amorphous InGaZnO4, Ga atom (bonded to 4 O; 3.92 Å from the defect) at interstitial H (charge -1; as a hydroxyl; nearest metals Ga at 2.4 Å, Ga at 2.6 Å, Zn at 2.9 Å, In at 2.9 Å and Zn at 3.0 Å)
functional: LAK on r2SCAN geometries
remark: such values missed their lab check; a learned potential made the glass; it may ionize in a larger cell; metals trap two of the electrons, and in HSE06 such forms are almost never as stable as charge +1; includes a lasting rearrangement of the glass
⁷¹Ga quadrupole coupling C_Q (eQV_zz/h): 13.5 MHz